Crystal & Case & Functional & Remark & Result \\
\hline
self-trapped holes (a peroxide at charge +2) in amorphous In-Ga-Zn oxide (In:Ga:Zn = 2:3:1) & on atoms within a few Å of an O site at the top of the valence band, originally bonded to Ga at 1.86 Å, Zn at 1.88 Å, In at 2.06 Å & HSE & a learned potential made the glass; not checked against measurements, and a related check on crystals missed; a single hole may be bound too weakly; one site in one model; a lower form of another sort isn't counted & correlation energy U -0.92 eV \\
O interstitial adjacent to the Ga-terminated GaAs(001)/Al₂O₃ interface & 0.5 Å into the GaAs from interface 2, the lower cation-terminated (001) face of GaAs against Al2O3, bonded to 1 As + 1 Ga at charge 0, bonded to 1 Al + 2 Ga at charge -2 & TASK & one site in one model; its depth differs with its charge; the same calculation in HSE06 missed its lab check & defect effective U parameter centered on charge state -1 -1.70 eV \\
As vacancy near the interface of Al₀.₂₅Ga₀.₇₅As strained in-plane to the GaAs(001) lattice & at a depth of 2.1 Å in the Al₀.₂₅Ga₀.₇₅As from interface 1, with 1 Al + 3 Ga as nearest neighbors & HSE & one site in one model; not converged with the cell's size; this method missed its lab check & defect effective U parameter centered on charge state 0 -0.05 eV; defect effective U parameter centered on charge state -1 0.52 eV; defect effective U parameter centered on charge state -2 -0.07 eV \\
interstitial O atom in the vicinity of the a-SiO₂/a-InGaZnO₄ interface & z = 1.8 Å into a-SiO₂ (z = 0 at interface 1), nearest bonded atoms 2 Si at q = +2 and 2 Si at q = -2 & HISS & one site in one model; includes a wider rearrangement of the stack; the defect moves or rebonds away from this site; not converged with the cell's size; the same calculation in HSE06 missed its lab check & defect effective U parameter centered on charge state 0 1.63 eV \\
Si on Hf's site near the interface of monoclinic HfO2(001) on amorphous SiO2 & in monoclinic HfO₂, 5.8 Å from interface 1, at a 7-O coordinated site & HISS & one site in one model; its depth differs with its charge; the same calculation in HSE06 missed its lab check & defect effective U parameter centered on charge state 0 4.25 eV \\
C interstitial near the nitrided SiO₂/4H-SiC interface on the polar faces & 0.6 Å into the amorphous SiO2 from interface 2, the C face, (000-1), of 4H-SiC against nitrided SiO2, bonded to 1 C + 1 O at charge +2, bonded to 1 C + 1 O + 1 Si at charge -2 & r²SCAN & one site in one model; includes a wider rearrangement of the stack; the same calculation in HSE06 missed its lab check & defect effective U parameter centered on charge state +1 0.11 eV \\
near-interface Si vacancy in Si₂N₂O/Si(001) & 5.2 Å into the Si from interface 1, at a site bonded to 4 Si & HSE & one site in one model; a nearby site is lower; a lower state of another sort isn't counted; this method missed its lab check & defect effective U parameter centered on charge state +1 -0.07 eV; defect effective U parameter centered on charge state 0 1.20 eV; defect effective U parameter centered on charge state -1 0.17 eV \\
near-interface carbon interstitial in Al₂O₃/4H-SiC(0001) & a-Al₂O₃ on 4H-SiC(0001), Si face, interface 1, 3.1 Å into the Al₂O₃, neighbours 1 Al, 2 O at q = +2, 4 Al at q = -4 & TASK & one site in one model; includes a wider rearrangement of the stack; its depth differs with its charge; the same calculation in HSE06 missed its lab check & defect effective U parameter centered on charge state -1 0.07 eV \\
Al vacancy near the interface of Si₃N₄ deposited on the polar faces of Al₀.₂₅Ga₀.₇₅N & 5.8 Å into the Al₀.₂₅Ga₀.₇₅N from interface 1, the metal face, (0001), of Al₀.₂₅Ga₀.₇₅N against Si₃N₄, site bonded to 4 N & r²SCAN & one site in one model; the defect moves or rebonds away from this site; the same calculation in HSE06 missed its lab check & defect effective U parameter centered on charge state +2 -0.14 eV; defect effective U parameter centered on charge state +1 -0.40 eV; defect effective U parameter centered on charge state 0 1.04 eV \\
Fe at an interstitial site near the interface between (001)-oriented silicon and its SiO₂ overlayer in model 2 & 1.5 Å deep in the Si from interface 1, bonds to 4 O at charge +2 vs. 6 Si at charge -2 & r²SCAN & one site in one model; includes a wider rearrangement of the stack; the defect moves or rebonds away from this site; a charge may be bound only by the small cell & defect effective U parameter centered on charge state 0 0.98 eV \\
interstitial H atom in the vicinity of the a-Al₂O₃/a-Si₃N₄ interface & 3.8 Å deep in the amorphous Si₃N₄ measured from interface #2, number of bonds: 1 to N for charge +1 e, 1 to Si for charge -1 e & HISS & one site in one model; its rebonding leaves an atom further out short of a bond; the H stays a proton, with its electrons on the stack's own atoms; not converged with the cell's size; its depth differs with its charge; the same calculation in HSE06 missed its lab check & defect effective U parameter centered on charge state 0 -2.44 eV \\
near-interface H interstitial at Al₂O₃ on Al₀.₂₅Ga₀.₇₅N(0001) & 2.4 Å into the Al0.25Ga0.75N from interface 2, the N face, (000-1), of Al0.25Ga0.75N against Al2O3, bonded to 1 N at charge +1, bonded to 2 Al + 1 Ga at charge -1 & r²SCAN & one site in one model; the same calculation in HSE06 missed its lab check & defect effective U parameter centered on charge state 0 -2.48 eV \\
O3≡Ge• dangling bond near the GeO₂/Ge(110) interface & in the amorphous GeO₂, 2.0 Å away from interface 2 & HISS & one site in one model; the same calculation in HSE06 missed its lab check & defect effective U parameter centered on charge state 0 0.83 eV \\
interstitial H near the Al₂O₃/Si(001) interface & 0.1 Å into the Si from interface 1, the upper (001) face of Si against Al2O3, bonded to 1 O at charge +1, bonded to 1 Si at charge -1 & HSE & one site in one model; this method missed its lab check & defect effective U parameter centered on charge state 0 0.03 eV \\
interstitial O atom in the vicinity of the a-HfO₂/a-InGaZnO₄ interface & 0.8 Å into the amorphous InGaZnO4 from interface 2, bonded to 1 Hf + 1 In + 1 O at charge +1, bonded to 1 Ga + 2 Hf at charge -2 & HSE & one site in one model; includes a wider rearrangement of the stack; the defect moves or rebonds away from this site; its depth differs with its charge; this method missed its lab check & defect effective U parameter centered on charge state 0 1.99 eV \\
Sn on Zn's site near the interface of amorphous Al2O3 on amorphous InGaZn4O7 & 0.3 Å into the amorphous Al2O3 from interface 2, at a site bonded to 3 O & r²SCAN & one site in one model; the same calculation in HSE06 missed its lab check & defect effective U parameter centered on charge state +1 -0.25 eV \\
interstitial O atom in the vicinity of the a-Al₂O₃/a-InGaZnO₄ interface & 0.5 Å past interface 2 into the amorphous InGaZnO₄, for q = +2 bound to 1 O + 1 Zn, for q = -2 bound to 1 Al + 2 In + 1 Zn & TASK & one site in one model; includes a wider rearrangement of the stack; not converged with the cell's size; its depth differs with its charge; the same calculation in HSE06 missed its lab check & defect effective U parameter centered on charge state -1 -0.08 eV \\
an O vacancy near the interface of amorphous SiO2 on β-Ga2O3(-201) & 1.3 Å into the amorphous SiO2 from interface 2, at a site bonded to 2 Si & r²SCAN & one site in one model; the same calculation in HSE06 missed its lab check & defect effective U parameter centered on charge state +1 -0.84 eV \\
O interstitial in the interfacial region of amorphous Al₂O₃ on the (-201) surface of β-Ga₂O₃ & 4.2 Å into the β-Ga2O3 from interface 1, bonded to 2 O at charge +2, bonded to 3 Ga at charge -2 & HISS & one site in one model; its depth differs with its charge; the same calculation in HSE06 missed its lab check & defect effective U parameter centered on charge state +1 0.76 eV; defect effective U parameter centered on charge state 0 2.32 eV \\
interstitial H near the interface of Si3N4 on the polar faces of GaN & 4.9 Å into the GaN from interface 2, the N face, (000-1), of GaN against Si3N4, bonded to 1 N at charge +1, bonded to 3 Ga at charge -1 & HSE & one site in one model; this method missed its lab check & defect effective U parameter centered on charge state 0 -2.45 eV \\
interstitial O near the interface of amorphous HfO2 on amorphous InGaZn4O7 & 0.1 Å into the amorphous HfO2 from interface 2, bonded to 1 O at charge +2, bonded to 2 Hf + 1 In at charge -2 & HISS & one site in one model; the defect moves or rebonds away from this site; its depth differs with its charge; the same calculation in HSE06 missed its lab check & defect effective U parameter centered on charge state 0 1.21 eV \\
regular Si atom (as a self-trapping site) near the interface of SiO2 on Si3N4 & 5.4 Å deep in the a-Si₃N₄ layer measured from interface 1, bonded to 4 N & HSE & one site in one model; the carrier is trapped on other atoms nearby; not converged with the cell's size; this method missed its lab check & defect effective U parameter centered on charge state -1 0.72 eV \\
Al vacancy near the interface of SiO₂ deposited on the polar faces of Al₀.₂₅Ga₀.₇₅N & 5.8 Å into the Al₀.₂₅Ga₀.₇₅N from interface 1, the metal face, (0001), of Al₀.₂₅Ga₀.₇₅N against SiO₂, site bonded to 4 N & HISS & one site in one model; not converged with the cell's size; the same calculation in HSE06 missed its lab check & defect effective U parameter centered on charge state -1 0.40 eV \\
Ge on Si's site near the interface of HfO2/SiO2 on Si(001) & 0.7 Å into the amorphous SiO2 from interface 2, the first interface of SiO2 with HfO2, at a site bonded to 4 O & HSE & one site in one model; includes a wider rearrangement of the stack; not converged with the cell's size; this method missed its lab check & defect effective U parameter centered on charge state -1 -1.08 eV \\
near-interface O interstitial at Al₂O₃ on GaN(0001) & 5.4 Å into the GaN from interface 2, the N face, (000-1), of GaN against Al2O3, bonded to 4 Ga at charge +2, bonded to 2 Ga + 1 N at charge 0 & HSE & one site in one model; includes a wider rearrangement of the stack; the defect moves or rebonds away from this site; this method missed its lab check & defect effective U parameter centered on charge state +1 0.27 eV \\
an In vacancy near the interface of pseudomorphic In0.5Ga0.5As on InP(001) & 3.7 Å into the InP from interface 1, at a site bonded to 4 P & HSE & one site in one model; the defect moves or rebonds away from this site; not converged with the cell's size; this method missed its lab check & defect effective U parameter centered on charge state 0 0.01 eV; defect effective U parameter centered on charge state -1 -0.25 eV; defect effective U parameter centered on charge state -2 0.01 eV \\
interstitial O atom in the vicinity of the a-HfO₂/a-Al₂O₃ interface & distance to interface 1 = 5.8 Å, in a-HfO₂, local coordination 3 Hf + 1 O at q = +2, 4 Hf at q = -2 & r²SCAN & one site in one model; includes a wider rearrangement of the stack; the defect moves or rebonds away from this site; not converged with the cell's size; its depth differs with its charge; the same calculation in HSE06 missed its lab check & defect effective U parameter centered on charge state 0 0.47 eV; defect effective U parameter centered on charge state -1 -0.35 eV \\
O vacancy close to the GaAs(110)/HfO₂ interface & interface 1 (HfO₂ on the upper (110) face of GaAs), 0.0 Å into GaAs, bonded to 1 Ga + 1 Hf & r²SCAN & one site in one model; the same calculation in HSE06 missed its lab check & defect effective U parameter centered on charge state +1 -0.09 eV; defect effective U parameter centered on charge state 0 1.26 eV; defect effective U parameter centered on charge state -1 0.06 eV \\
near-interface H interstitial at Al₂SiO₅ on GaN(0001) & a-Al₂SiO₅ on N-face GaN(000-1), interface 2, 2.8 Å into the a-Al₂SiO₅, 1 O neighbours for q = +1, 1 Al for q = -1 & r²SCAN & one site in one model; its depth differs with its charge; the same calculation in HSE06 missed its lab check & defect effective U parameter centered on charge state 0 -3.85 eV \\
V_Si near the interface of SiO₂ on strain-relaxed Si₀.₂₅Ge₀.₇₅(001) & at a depth of 2.4 Å in the Si₀.₂₅Ge₀.₇₅ from interface 1, with 2 Ge + 2 Si as nearest neighbors & HISS & one site in one model; includes a wider rearrangement of the stack; not converged with the cell's size; the same calculation in HSE06 missed its lab check & defect effective U parameter centered on charge state -1 0.46 eV \\
O vacancy close to the In₀.₅Ga₀.₅As(110)/Al₂O₃ interface & 4.2 Å into the amorphous Al2O3 from interface 2, the lower (110) face of In0.5Ga0.5As against Al2O3, at a site bonded to 3 Al & TASK & one site in one model; includes a wider rearrangement of the stack; a lower structure may be missing; the same calculation in HSE06 missed its lab check & defect effective U parameter centered on charge state +1 -1.00 eV \\
interstitial H near the SiO₂/Ge(001) interface & 2.4 Å deep in the amorphous SiO₂ measured from interface #2, number of bonds: 1 to O for charge +1 e, 1 to H for charge -1 e & HISS & one site in one model; the defect moves or rebonds away from this site; its depth differs with its charge; the same calculation in HSE06 missed its lab check & defect effective U parameter centered on charge state 0 -1.05 eV \\